Calculated properties

Calculations on Y6Mg5Sb (space group Cmmm) with DFT (r2SCAN) yield a calculated band gap with spin-orbit coupling of 0.00 eV.
Calculations on Ag3Au2Ga3 (space group Cmcm) with DFT (r2SCAN) yield a calculated band gap with spin-orbit coupling of 0.00 eV.
With DFT (r2SCAN), we obtain for Ti6CuSn2 (space group P-62m) a calculated band gap with spin-orbit coupling of 0.00 eV.
Calculations on BaSnAsO (space group P63mc) with r²SCAN+rVV10 yield a calculated band gap with spin-orbit coupling of 0.00 eV.